First-principles data

Compound; Symmetry; Case; Functional; Net magnetic moment [μB/atom]
monoclinic MnPdS3Se; Cm, monoclinic; uniaxially strained by -0.8% along [010]; rev-vdW-DF2; 0.43